Calculated properties

formula & system & method & remark & rise of the leaving fragment at t = 15.32 fs [angstrom] & rise of the leaving fragment at t = 31.73 fs [angstrom] & rise of the leaving fragment at t = 49.63 fs [angstrom] & rise of the leaving fragment at t = 70.63 fs [angstrom] & rise of the leaving fragment at t = 94.74 fs [angstrom] & rise of the leaving fragment at t = 125.02 fs [angstrom] \\
\hline
monoclinic HfO$_2$($\bar{1}$11), initially bare, with O replaced by 2 Cl at 0.8 per nm² & recoil ejection of HfCl2 from the surface, 17.1 eV recoil along the outward surface normal applied to HfCl$_2$ as a unit, bridging ligands included, 5 Hf-O and 3 Cl-Hf surface bonds, Hf 1.77 Å beneath the topmost atom, 1.31 nm² supercell, T = 0 K, single MD trajectory, fragment taken as the kicked atoms with any ligands carried along, less any that detached & r2SCAN molecular dynamics & may be off, as the trajectory didn't conserve energy well & 0.54 & 1.06 & 1.55 & 2.05 & 2.54 & 3.03 \\